Simulation summary

crystal; case; theory; remark; result
isolated system of one neutral sulfur atom and one neutral selenium atom; lowest-energy electronic state found; scalar-relativistic r²SCAN; -; "highest occupied molecular orbital energy at a separation of 1.1 Å -3.52 eV; highest occupied molecular orbital energy at a separation of 1.2 Å -3.70 eV; highest occupied molecular orbital energy at a separation of 1.3 Å -3.95 eV; highest occupied molecular orbital energy at a separation of 1.4 Å -4.24 eV; highest occupied molecular orbital energy at a separation of 1.5 Å -4.55 eV; highest occupied molecular orbital energy at a separation of 1.6 Å -4.87 eV"
gas-phase dissociative ionization e⁻ + Ga(vinyl) → Ga⁺ + C2H3 + 2 e⁻; -; ωB97M-V//ωB97X-D3(BJ); not checked against measurements; reaction threshold energy from thermochemistry at 0 K 8.95 eV
gas-phase reaction SnMe3(CF3) → SnMe3 + CF3; -; r²SCAN-D4//PBE0-D3(BJ); -; bond dissociation energy at 298 K (as an enthalpy) 268.8 kJ/mol
hydroxylated monoclinic HfO2(-111), with 2.3 terminal OH and 2.3 bridging OH per nm²; "band of the bend of OH bonded to two Hf (mixed with the skeletal bend at OH bonded to two Hf; symmetric Hf-O stretch of OH bonded to two Hf; the 5th highest in wavenumber of 5 such; 2 modes per cell) at the reacting site after the step O-H* + HfBr4 → O-HfBr3* + HBr, 1.3 nm² cell"; r²SCAN+rVV10; "not checked against measurements; the product may have lower forms; less sure, as it couples to atoms that were held"; per-cell infrared absorption intensity for light polarized normal to the surface 13 km/mol
gas-phase reaction HfCl3(SH) → HfCl3 + SH; -; ωB97M(2)//PBE0-D3(BJ); not checked against measurements; bond dissociation energy at 298 K (as an enthalpy) 389.2 kJ/mol
amorphous In-Ga-Zn-O (In:Ga:Zn = 2:3:1); O atom (bonded to 1 In and 2 Ga at 1.84 to 2.16 Å), defect-free, melt-quenched sample 1; r²SCAN with semicore states; "such values missed their lab check; a learned potential made the glass"; nuclear quadrupole coupling constant C_Q of ¹⁷O 4.75 MHz
bare cubic TaN(100), distorted; reaction Mo(CO)6 → Mo(CO)5* + CO*, 1.54 nm² supercell; optB88-vdW//r²SCAN+rVV10; "not checked against measurements; a structure isn't fully relaxed; its electronic state is in doubt; the ideal slab's distortion is peculiar to this cell"; energy of the adsorbed products relative to the separated reactants -2.64 eV
gas-phase dissociative ionization e⁻ + GeMe3(NH2) → GeMe2(NH2)⁺ + CH3 + 2 e⁻; -; r²SCAN-D4//ωB97X-D3(BJ); not checked against measurements; reaction threshold energy from thermochemistry at 0 K 9.07 eV
clean Cu(110) surface after uptake of 1.4 S atoms/nm²; reaction S(g) → S(surface), 0.72 nm² surface cell; rev-vdW-DF2//r²SCAN+rVV10; r2SCAN+rVV10 missed its lab check; mean energy of reaction for building up this coverage from zero -4.91 eV
low-density a-InGaZnO4 model with ρ = 5.53 g·cm⁻³; Zn atom (bonded to 4 O at 1.89 to 1.99 Å), defect-free, melt-quenched sample 6; HSE06 on r²SCAN geometries; "such values missed their lab check; a learned potential made the glass"; C_Q (e²qQ/h) of ⁶⁷Zn 31.4 MHz
gas-phase reaction InMe2(NEt2) → InMe2(NHEt) + C2H4; -; transition-state theory on PBE0-D3(BJ); not checked against measurements; "log10 of the first-order rate coefficient at the high-pressure limit, in s⁻¹, at 200 °C -14.4; log10 of the first-order rate coefficient at the high-pressure limit, in s⁻¹, at 300 °C -9.5; log10 of the first-order rate coefficient at the high-pressure limit, in s⁻¹, at 400 °C -6.0"
gas-phase reaction [TiI4]2 → 2 TiI4; -; PBE0-D3(BJ); "not checked against measurements; the dimer is a loose pair"; "dissociation enthalpy at 298 K 25.8 kJ/mol; reaction entropy at 298 K and 1 bar 166 J/(mol K)"
splitting of the silicon–fluorine bond of Si(SiH3)3–F (a cluster mimicking silicon etched with a halogen) by OH⁻ in water; associative pathway, 3 additional explicit waters, etchant concentration 1 mol/L; LC-ωPBE-D3(BJ)/SMD//B3LYP-D4; this method missed its lab check; "G(reactant complex) − G(separated reactants) at 25 °C 23.0 kJ/mol; Gibbs free energy of the intermediate (adduct) relative to the separated reactants at 25 °C -10.4 kJ/mol; Gibbs free energy change ΔG on going from the separated reactants to the second TS (Si–F scission) at 25 °C -1.4 kJ/mol; ΔG of the product complex vs. separated reactants (25 °C) -35.4 kJ/mol"
Hf(OiPr)4 adsorbed on amorphous SiO2 with 2.1 OSiMe3 and 2.1 OH per nm²; coverage 0.69 per nm², reacted: split into HfSiC12H30O4 (with C3H9OSi from the surface, on O) and C3H7O (on Si), 1 Hf-O bond opened; RPBE-D3//r²SCAN+rVV10; "not checked against measurements; one small patch, and a learned potential made the glass; counts from the monomer, though the vapour can be largely dimers; the surface is metastable, as it has a lower form; other products may be lower"; energy of reactive adsorption from the gas phase, negative for exothermic adsorption -0.67 eV
RuAl(110) with 9.0 F per nm² on its terrace; etch step *AlF2 + *F → AlF3(g) (the Al is an adatom, and takes F from the terrace), 1.00 nm² surface cell; RPBE//r²SCAN+rVV10; "not checked against measurements; its electronic state is in doubt; other bonds change too; r2SCAN+rVV10's magnetism here may be an artefact"; "activation barrier relative to the initial state 0.95 eV; reverse reaction barrier with the products still adsorbed 0.61 eV; overall activation energy with desorption included, taken as the largest climb from any state to a later one 1.11 eV"
dissociative electron capture by gaseous SOF2 to give SF2 + O⁻; -; CCSD(T)//ωB97X-D3(BJ); not checked against measurements; reaction threshold energy from thermochemistry at 0 K 4.10 eV
adlayer of TiCp on Si-terminated C49-TiSi2(021) (axes a < c < b); surface cell area 1.9 nm²; rev-vdW-DF2; -; "Φ at 3.7 adsorbates per nm² 3.70 eV; Bader net charge per adsorbed species (mean) at 3.7/nm² 0.62 e; Φ at 4.2 adsorbates per nm² 3.54 eV; Bader net charge per adsorbed species (mean) at 4.2/nm² 0.59 e"
Sc-doped SrTiO3 perovskite with 1 Sc on Ti sites and 1 interstitial hydrogen per 4 f.u.; lowest-energy configuration found, zero stress, space group P1, pseudocubic axes with a ≤ b ≤ c; DFT-LDA; not checked against measurements; "a-axis length 3.815 angstrom; b-axis lattice constant 3.886 angstrom; c 4.011 angstrom; Vf.u. 59.46 Å³; average inter-octahedral bond angle at the shared anions 166.1 °; greatest deviation of any interaxial angle from 90° 0.2 °"
a-Ga2O3; "Ga atom (neighbours O at 1.85, 1.88, 1.92 and 2.22 Å; nearest metal Ga at 3.00 Å; 1.54 Å from the defect) with the most spin in its sphere at an O vacancy (charge +1; the missing O was bonded to 3 Ga; nearest metals Ga at 1.5 Å, Ga at 1.8 Å, Ga at 2.3 Å, Ga at 3.2 Å and Ga at 3.3 Å)"; r2SCAN meta-GGA; "a learned potential made the glass; this form is never the stable one in HSE06"; "local s spin magnetization inside the PAW sphere 0.060 electrons; p component of the local spin magnetization in the PAW sphere 0.070 electrons; d-orbital spin population in the atom's PAW sphere 0.014 electrons"
substrate-free film of 6 cation layers cut parallel to (10-10) from a wurtzite-type GaN crystal (P63mc); no adsorbates; r²SCAN+rVV10; not checked against measurements; "projection of the mid-slab polar displacement onto its bulk direction, normalized by the bulk magnitude 101 %; magnitude of the lateral cation–anion polar displacement at the film's mid-thickness 0.644 angstrom; out-of-plane cation–anion polar displacement magnitude δ⊥ at the film center 0.000 angstrom"
reaction RuCp2* + H* → Ru(Cp)* + CpH* on Ru(10-11); -; harmonic transition-state theory on RPBE//rev-vdW-DF2; "the path may rise further; a lower path, on which other bonds change too, may exist; only an estimate, as no saddle converged"; "lg(kf/s⁻¹) at 200 °C, site-normalised, unit coverages -3.2; lg(kf/s⁻¹) at 300 °C, site-normalised, unit coverages -0.4; lg(kf/s⁻¹) at 400 °C, site-normalised, unit coverages 1.6; log10 kb (s⁻¹ per site, unit coverages) at 300 °C -15.2"
CH adsorbed on Ir(111) precovered with 7.8 O per nm²; 1.03 nm² cell; optB88-vdW//rev-vdW-DF2; the same calculation in rev-vdW-DF2 missed its lab check on clean surfaces; "formation energy relative to CH4(g) and H2(g) 1.51 eV; ΔE_ads relative to the clean surface (positive = weaker adsorption) 1.03 eV"
self-trapped-hole peroxide state (q = +2) in a-In-Ga-Zn-O with In:Ga:Zn = 1:4:1; on atoms within a few Å of an O site at the top of the valence band, originally bonded to Ga at 1.80 Å, In at 2.07 Å, Zn at 2.09 Å, Fermi level at the conduction band minimum, against the perfect film; r2SCAN meta-GGA; "a learned potential made the glass; not checked against measurements, and a related check on crystals missed; one site in one model; includes a lasting rearrangement of the glass"; defect formation energy E^f[X^q] for q = +2 3.35 eV
beryllium- and tin-codoped wurtzite GaN, with 16.7% and 16.7% of cation sites occupied, respectively; stress-free, Ga32Be8Sn8N48 SQS supercell, one configuration; r2SCAN meta-GGA; not checked against measurements; piezoelectric coupling coefficient kt^2 1.7 %